Calculated properties

Al7 In1 N8 in #8, cerium substitutional on indium, alloy with an ordered atomic arrangement / r²SCAN / Bader charge of the Ce atom in charge state +1 2.02 e / Bader charge of the Ce atom in charge state 0 1.77 e